Calculated properties

Task: estimate the DLPNO-CCSD(T)/CBS//B3LYP-D4 plus ωB97M-V/SMD solvation with no outer waters result for the half-reaction [GeCl2(OH)3]⁻(aq) + 2 H⁺(aq) + 2 e⁻ → [GeCl2(OH)]⁻(aq) + 2 H2O (remark: the same calculation in ωB97M-V/SMD missed its lab check; the method's mean absolute error on like measurements is 0.29 V).
Answer: E° vs SHE 0.05 V